- amorphous gallium-zinc oxide (1:5 Ga:Zn), O atom (bonded to 1 Ga and 3 Zn; 3.23 Å from the defect) at an O vacancy (charge +2; the missing O was bonded to 4 Zn; nearest metals Zn at 1.6 Å, Zn at 1.9 Å, Zn at 2.2 Å, Zn at 2.5 Å and Zn at 3.1 Å): HSE06 on r²SCAN geometries (remark: such values missed their lab check; a learned potential made the glass; includes a lasting rearrangement of the glass) ¹⁷O quadrupolar coupling constant C_Q -1.85 MHz
- amorphous Ta2O5 with 4.7 OH per nm², surface Ta atom (bonded to 5 O, and to Cl of the adsorbate; 1.9 Å below the adsorbate-free surface's top heavy atom) beside intact adsorbed HfCl4, coverage 0.79 per nm²: PBEsol ΔSCF on r²SCAN+rVV10 geometries (remark: its lab check passed, but had no case like this; one small patch, and a learned potential made the glass; the surface is metastable, as it has a lower form; its calibration, in a metal, may not carry over; less sure for a transition metal in a compound) Ta 4f7/2 core-level binding energy (CLBE, from the surface's pre-adsorption vacuum level, aligned to one measured peak) 30.43 eV
- ordered Hf$_{0.5}$Zr$_{0.5}$O$_2$ [Pc, no. 7], W dopant on a Hf site next to interstitial O, polar orthorhombic phase, Hf and Zr in alternate (001) planes, charge -1, spin 1/2, about C1 symmetry, nucleus: O with 1 W at 1.85 Å and 2 Zr at 2.30 to 2.38 Å, part of the defect, 1.85 Å from the atom with the most spin: DFT-HSE06 p-orbital spin population in the atom's PAW sphere -0.016 electrons
- InGaZnO$_4$ (amorphous, 6.9 surface OH per nm²), F atom (in F4Mo; bonded to Mo; accepting an H bond from O; one of 2 alike) of the adsorbed product of the step O-H* + O-MoF5* → (O)2MoF4* + HF (earlier: MoF6 binds at O-H and loses F as HF), surface concentration Γ = 0.86 nm⁻²: r²SCAN ΔSCF on r²SCAN+rVV10 geometries (remark: its lab check passed, but had no case like this; one small patch, and a learned potential made the glass; the surface is metastable, as it has a lower form; the product may have lower forms; less sure, as electrons probably drifted into a level that the hole pulls down) F 1s core-level binding energy (CLBE, from the surface's pre-adsorption vacuum level, aligned to one measured peak) 689.26 eV
- intermediate in the aqueous oxidation of the Si-Sb bond of SiH2(OH)-SbH2 (a cluster model of antimony-doped silicon) by peracetic acid, 3 further explicit waters, etchant at 1 mol/L, multistep oxidation; at this point: adduct: B3LYP-D4/C-PCM internuclear distance of the scissile Si–Sb bond to the leaving group 2.657 Å
- beta-silicon nitride, B dopant on a Si site next to a C dopant on a N site, N site with Si coordination number 3 and average bond distance 1.73 Å, supercell moment 0 μB for charge +2, 1 μB for charge +1: DFT-HSE06 mass-weighted atomic displacement between the relaxed +2 and +1 charge states 3.79 amu^½ Å, largest atomic displacement between the +2 and +1 charge states 0.56 Å
- alpha-Al2O3 [R-3c], Mg on Al's site, net spin 1 μB at charge 0 and 0 μB at charge -1: DD-r²SCAN (remark: from an extrapolated curve; such barriers missed their lab check, and real ones can be far lower) classical h⁺ capture barrier (CCD curve crossing, q$_{initial}$ = -1) 0.01 eV, E$_b$ (Marcus), hole capture, q = -1 0.00 eV
- Ga$_2$O$_3$ (amorphous), O atom (bonded to 3 Ga at 1.83 to 2.04 Å), pristine, quenched model 8: r²SCAN with semicore states (remark: such values missed their lab check; a learned potential made the glass) ¹⁷O quadrupolar coupling constant C_Q 5.37 MHz
- the gas-phase dissociative ionization e⁻ + BMe2(Me-amd) → BMe(Me-amd)⁺ + CH3 + 2 e⁻, Me-amd: N,N'-dimethylacetamidinato: B2GP-PLYP-D3(BJ)//ωB97X-D3(BJ) (remark: not checked against measurements) thermochemical threshold E$_{th}$(0 K) 8.41 eV
- La/Na-substituted CaTiO$_3$ in the perovskite structure (1 Ca-site La and 1 Ca-site Na per 8 f.u.), unstressed, most stable arrangement identified, Pm space group, pseudo-cubic notation with a ≤ b ≤ c: DFT-PBEsol (remark: not checked against measurements; the perovskite cell's tilts and polarity may come from its cation order; includes local shifts around the defects) average polar shift of Ti in the a direction 0.000 Å, average Ti polar off-centering along b 0.001 Å, avg. Ti polar shift ∥ c 0.085 Å
- cleavage of the Ge-H bond of GeH(SiH$_3$)$_2$-H (a cluster model of SiGe) by HF with H$_3$O⁺ in aqueous solution, reactants plus 3 explicit H2O, preformed etchant complex conc. 1 M, direct non-adduct route: LC-ωPBE-D3(BJ)/SMD//B3LYP-D4 (remark: this method missed its lab check) ΔG of the reactant complex vs. separated reactants (25 °C) 33.0 kJ mol⁻¹, activation free energy ΔG‡ for Ge–H scission with Ge–F bond formation and 3 H transfers at 25 °C (referenced to infinitely separated reactants) 142.2 kJ mol⁻¹, ΔG of the product complex vs. separated reactants (25 °C) 25.8 kJ mol⁻¹
- unmodified rhenium (0001), ordered monolayer of the thiol C8H18S (R-SH → RS* + ½ H2, R = octyl), Γ = 4.36 molecules nm⁻², 2/cell: rev-vdW-DF2 (remark: this kind of calculation missed its lab check; such changes were mostly too negative) work function shift ΔΦ on coating -1.91 eV
- c-boron phosphide, interstitial K, μ$_i$ = μ$_i$(pure element) for every species: rev-vdW-DF2 with HSE06 band edges (remark: a lower state may be missing; not converged with the cell's size; not checked against measurements) energy of defect formation with the Fermi level at the gap centre 10.37 eV, equilibrium charge state for a mid-gap Fermi level 1 e
- uncovered (10$\bar{1}$0) surface of hexagonal wurtzite-type ZnO, ordered monolayer of the phosphonic acid C12H11O3P (R-PO(OH)2 → RPO3H* + H*, R = biphenyl-4-yl, H* on a surface anion), Γ = 3.98 molecules nm⁻², 2/cell: rev-vdW-DF2 (remark: this kind of calculation missed its lab check; such changes were mostly too negative; protons moved, so the layer isn't quite the equation's product) ΔΦ (vacuum level shift, no band bending) -0.57 eV
- gaseous Cr(C2H4)(CO)4⁺, quartet, cation of: tetracarbonyl(ethylene)chromium: r²SCAN-D4//ωB97X-D3(BJ) (remark: a ground state's spin is unsure) E$_{elec}$(S = 1/2) − E$_{elec}$(S = 3/2) -0.25 eV
- amorphous indium-zinc oxide (5:1 In:Zn), O atom (of a hydroxyl; neighbours In at 2.26 Å (which has 5 O), In at 2.26 Å (6 O), In at 2.30 Å (5 O); H at 1.020 Å; 1.02 Å from the defect) at interstitial H (charge +1; as a hydroxyl; nearest metals In at 2.6 Å, In at 2.6 Å, In at 2.6 Å, In at 2.8 Å and Zn at 2.8 Å): LAK ΔSCF on r²SCAN geometries (remark: a learned potential made the glass; includes a lasting rearrangement of the glass; without the cell's charged background, about 0.2 eV higher per unit of positive charge) O 1s BE shift vs. mean O BE of the defect-free film 1.12 eV
- Ni replacing Al at the coincident-site interface formed by Al-terminated θ-CuAl$_2$(001) and O-terminated α-quartz SiO$_2$(0001), area per solute 1.08 nm², supercell with 3:5 surface cells, rotation angle 15°, in-plane strains in SiO$_2$ of 3.5% and -0.4%: RPBE (remark: not checked against measurements; an idealized interface, with no sites tried inside the SiO2; the partner has distorted; may depend strongly on the coverage; the solute relaxes over 1 Å off that site) segregation energy at the most stable site, relative to a substitutional site in bulk CuAl$_2$ (negative = favorable segregation) -0.94 eV
- amorphous-phase ZrF$_4$, reaction Zr* + 4 F* + Zn(C2H5)2(g) → Zr vacancy + ZrF3(C2H5)(g) + ZnF(C2H5)(g) at a top Zr atom (originally bonded to 6 F), A = 1.39 nm² per surface cell: r²SCAN+rVV10 (remark: this method missed its lab check on which materials etch; one site of one small amorphous model) energy of the overall reaction per atom removed 4.09 eV
- niobium diboride (NbB$_2$) [P6/mmm, no. 191], vacancy-assisted Ni migration, on the Nb sublattice, in a pair with one Nb vacancy: optB86b-vdW on r²SCAN geometries (remark: the same calculation in r2SCAN missed its lab check) activation energy for diffusion with a frozen-in vacancy concentration 4.67 eV
- monoclinic HfO2 [P21/c], Zr on Hf's site next to Zr on Hf's site, net spin 0 μB at charge 0 and 1 μB at charge -1: DD-r²SCAN mass-weighted atomic displacement between the relaxed 0 and -1 charge states 2.07 amu^½ Å, largest atomic displacement between the 0 and -1 charge states 0.18 Å
- Ruddlesden–Popper (RP) compound Sr$_5$Sn$_4$O$_{13}$, SG Cmc21, stress = 0, ideal RP axes a ≤ b: DFT (LDA) (remark: the same calculation in PBEsol on the r2SCAN+rVV10 structure missed its lab check) optical relative permittivity parallel to a 4.24, optical dielectric constant along the b axis 4.24, electronic (ion-clamped) permittivity along c 4.21
- C [Fd-3m], Al on C's site at the 90° Shockley partial, Burgers vector 1/6⟨112⟩, line along ⟨110⟩, glide plane (111), core structure: glide set, with the double-period reconstruction, one defect per 10.1 Å of line: DFT-r2SCAN distance between aluminum and its closest atom in the bulk, charge -1 1.77 Å, net charge on the aluminum atom from Löwdin population analysis, for the bulk defect with total charge -1 1.05 e
- monoclinic ZrO2 [P21/c], Al on Zr's site next to Al on Zr's site, in its lowest form at each charge: DFT-HSE06 (remark: its two charges lie on unlike sites or axes; not checked against measurements) transition level (0/−2) above E$_v$ 1.85 eV, pressure coefficient of the (0/-2) transition level relative to the valence band maximum 6 meV/GPa, d[E$_C$ − ε(0/-2)]/dP -9 meV/GPa
- 4H-silicon carbide, Al dopant on a Si site next to an Al dopant on a Si site, on two quasi-cubic Si lattice sites, total spin moment 2 μB in the 0 charge state and 1 μB in the -1 charge state, a metastable rather than ground state in the -1 charge state: HISS (remark: the spin is unsure; such values missed their lab check) effective vibrational quantum ħΩ at charge 0 along the generalized coordinate Q between charge states 0 and -1 45 meV, lattice relaxation energy in charge state -1, starting from the relaxed structure of charge state 0 0.38 eV, Huang–Rhys factor in charge state -1, starting from the geometry of charge state 0 4.9, effective vibrational quantum ħΩ at charge -1 along the generalized coordinate Q between charge states 0 and -1 71 meV, free-to-bound emission linewidth at 0 K (electron capture in charge state 0) 0.47 eV
- aqueous-phase scission of the silicon–oxygen bond in Si(OH)$_3$-OSi(OH)$_3$ (a molecular model for SiO$_2$) by HF, 6 added explicit waters, c(etchant) = 1 mol/L, along the associative path: ωB97M-V/SMD//B3LYP-D4 (remark: this method missed its lab check) Gibbs free energy barrier at 25 °C (largest rise from the reactants or any preceding minimum) 44.5 kJ mol⁻¹, log10(k$_{Eyring}$/s⁻¹) per bond at 25 °C with 1 mol/L etchant 5.0, log_10 of the per-bond second-order Eyring rate constant (M⁻¹ s⁻¹) at 25 °C in the dilute limit 5.0
- Ga–N bond cleavage in Ga(OH)F(H$_2$O)-NHGa(OH)$_2$(H$_2$O) (a cluster model of GaN) by OH⁻ in aqueous solution, extra explicit H2O: 3, etchant: 1 mol/L, reaction type: hydrolysis: ωB97M-V/C-PCM//B3LYP-D4 (remark: this method missed its lab check; the change with temperature is unreliable; the metal has fewer neighbors than in many solids, so may react far more easily than its film; the metal may hold too few waters; ωB97M-V's barriers on metals are below measured ones; forms with a further bridge, which can be much lower, were left out) log10(k$_{Eyring}$/s⁻¹) per bond at 80 °C with 1 mol/L etchant 6.4
- amorphous In-Zn oxide (In:Zn = 1:3), Zn atom (with a share of the trapped electrons; neighbours O at 1.93 and 1.97 Å; nearest metal Zn at 2.37 Å; 1.53 Å from the defect) at an O vacancy with one H 3.2 Å away (charge -1; as H on metal; the missing O was bonded to 4 Zn; the metals nearest to the vacant site are Zn at 1.5 Å, Zn at 1.6 Å, Zn at 2.0 Å, Zn at 2.7 Å and Zn at 3.2 Å): DFT-r2SCAN (remark: not checked against measurements; a learned potential made the glass; it may ionize in a larger cell; metals trap two of the electrons, and in HSE06 such forms are almost never as stable as charge +1; without the cell's charged background, about 0.2 eV higher per unit of positive charge; with the core hole its sign may differ) initial-state Zn 1s core-level shift (CLS) from the mean Zn binding energy in the defect-free film 0.93 eV, initial-state chemical shift of the Zn 1s XPS binding energy from the same atom's defect-free value 0.64 eV
- SiHCl$_2$* on Co/Si-terminated CoSi(100) with Si* preadsorbed at 13.7 nm⁻², lateral cell area: 1.17 nm²: optB88-vdW//rev-vdW-DF2 (remark: the same calculation in rev-vdW-DF2 missed its lab check on clean surfaces) reaction energy to form it from the gases HCl, SiH$_4$ and H$_2$ -2.63 eV, change in adsorption energy relative to the clean surface (positive = weaker binding) 0.36 eV
- SiICH$_3$* on TiSi$_2$(131) (C54 phase, Si/Ti termination, cell with a < b < c): r²SCAN+rVV10//rev-vdW-DF2 (remark: the same calculation in rev-vdW-DF2 missed its lab check) formation energy ΔE$_f$ with respect to gaseous CH$_4$, SiH$_4$, HI and H$_2$ -1.92 eV
- anatase TiO$_2$(001) hydroxylated to 4.7 terminal OH groups/nm², surface O atom (bonded to H and Ti, and to Ti of the adsorbate; donating an H bond to O; 0.2 Å below the adsorbate-free surface's top heavy atom) beside the adsorbed product of the step O-H* + TiF4 → O-TiF3* + HF, surface concentration Γ = 0.78 nm⁻²: r²SCAN on r²SCAN+rVV10 geometries (remark: the real surface's full reconstruction is left out; the product may have lower forms) ground-state q$_{Bader}$(O) -1.26 e, Bader atomic charge q(O) in the core-hole final state, hole charge counted -0.82 e
- single Hf adatom at a triangular-microfacet step edge (B step) on the (111) face of Pd: DFT-PBEsol (remark: the same calculation in r2SCAN+rVV10 missed its lab check on metal adatoms; the adatom is metastable, as it's lower once it enters or rearranges the surface; the program warned about an electronic state) E$_{ads}$(step foot) relative to the gas-phase atom (negative = exothermic) -9.459 eV
- the reaction NH3* + I* → NH2* + HI* on Co/Si-terminated CoSi2(110): optB88-vdW//rev-vdW-DF2 (remark: not checked against measurements) ΔE of reaction with adsorbates at infinite separation 0.93 eV